DFT results

[r2SCAN+rVV10] ordered AlSb₀.₂₅As₀.₇₅(110) in P4̄3m, outermost layer Al₂SbAs, subsurface Al₂As₂, from the bulk band edges: ionization energy = 5.46 eV
[DFT (r2SCAN)] ZrSi2-type HfGe₂(021), outermost layer Ge, subsurface Ge and Hf: surface energy = 1.04 J/m2
[hybrid DFT (HSE06)] β-Si₃N₄, migration of the He interstitial, q=0: migration barrier (along [0 0 1]) = 0.00 eV
[hybrid DFT (HSE06)] epsilon-VO₅P(010) in Cc, outermost layer half a plane of O, subsurface V, from the bulk band edges: electron affinity = 6.36 eV
[r2SCAN+rVV10 with HSE06 band edges] Ba₂AsSe₃Br in Pnma, Hᵢ: transition level above valence band (+1/0) = 1.24 eV, transition level below conduction band (+1/0) = 1.35 eV, transition level above valence band (0/-1) = 1.34 eV, transition level below conduction band (0/-1) = 1.26 eV
[r2SCAN with HSE06 band edges] GaAl7O12 in R-3, Ga vacancy: emission width at 300 K (electron capture at charge -2) = 0.85 eV
[r2SCAN+rVV10] BaPd2Sb2 in I4/mmm, (001) surface, ending in Sb over 2 Pd and, on the other side, ending in Ba over Sb: mean surface energy = 0.94 J/m², mean tensile surface stress averaged over directions = 0.7 N/m
[DFT (r2SCAN)] AlMo₂TiC₂ MAX phase(101̄0), outermost layer 0.5 Al (out of TiAl), subsurface Mo (out of MoC), C (out of MoC), TiAl₀.₅ (out of TiAl) and MoC: outer atoms move out from slab middle (Al) = -0.15 Å
[DFT (r2SCAN)] RhScO₃(010) in P2₁/c, outermost layer half a plane of O, subsurface Sc₂O₂, from the bulk band edges: electron affinity = 3.74 eV
[CCSD(T) embedded in RPA+] ZnTe, migration of the Ge interstitial, q=0 (remark: The lowest form's or the saddle's largest moves, in the smaller cell and then in HSE06, add up to over 0.8 Å, so HSE06's value is less sure; this method missed its lab check): migration barrier (in all three dimensions) = 0.46 eV
[hybrid DFT (HSE06)] cubic In₂O₃, Vac_O-C_O pair (remark: C_O–v_O(+6) may not be converged): net spin moment (charge +6) = 0 μB
[DFT (r2SCAN)] MnP4 in Cc, (110) surface, ending in half a plane of P over P and P, from the bulk band edges: ionization energy = 5.20 eV
[r2SCAN with HSE06 band edges] orthorhombic Mo₃Lu₂O₁₂, Mg_Lu: emission width at 300 K (electron capture at charge 0) = 0.67 eV
[DFT (r2SCAN)] NiV₃ in Pm3̄n, dilute limit of W doping (remark: it replaces Ni; with a chemical potential of -0.68 eV for the replaced atom): heat of solution from its element = 0.14 eV
[DFT (r2SCAN)] AuCa₃(100) in Pnma, outermost layer Ca, subsurface Au: tensile surface stress averaged over directions = 0.4 N/m
[hybrid DFT (HSE06)] Ba2Mn2OSe2F2 in I4/mmm, (103) surface, ending in Se over F, from the bulk band edges: ionization energy = 4.46 eV